DFT results

| Crystal | Space group | System | Theory | Result |
|---|---|---|---|---|
| Sc5SiSeS3 | #8 | -2.4% biaxial strain in the (010) plane | r2SCAN | longest Si–X distance (X = first-shell neighbor) 2.679 Å; ε⊥ (normal to the (010) plane) 0.721 % |
| TaSi3C4 | #38 | at 6 GPa | r2SCAN | longest Si–X distance (X = first-shell neighbor) 1.941 Å; dilatation ΔV/V -2.669 % |
| Ga2SiO5 | Pnma | at 3 GPa | r2SCAN | longest Si–X distance (X = first-shell neighbor) 1.641 Å; dilatation ΔV/V -1.882 % |
| NiSi2P3 | #44 | +1.5% uniaxial strain along [001] | r2SCAN | longest Si–X distance (X = first-shell neighbor) 2.275 Å; mean ε_trans -0.475 % |
| La4ZnCd2HgSi4 | #5 | at 4.5 GPa | r2SCAN | longest Si–X distance (X = first-shell neighbor) 2.545 Å; dilatation ΔV/V -5.148 % |
| palladium platinum silicide Pd2Pt6Si | #71 | - | r2SCAN | longest Si–X distance (X = first-shell neighbor) 2.741 Å |
| GeSiC3 | #44 | at 2.5 GPa | r2SCAN | longest Si–X distance (X = first-shell neighbor) 1.904 Å; dilatation ΔV/V -1.127 % |
| Zn2SiO4-V | - | +1.5% biaxial strain in the (001) plane | HSE06 | longest Si–X distance (X = first-shell neighbor) 1.707 Å; ε⊥ (normal to the (001) plane) -1.810 % |